crystal, system, functional, theoretical VBM–CBM gap [eV]
BiSbGa2Te6, "sheet, +3% biaxial strain in its plane", PBE, 0.43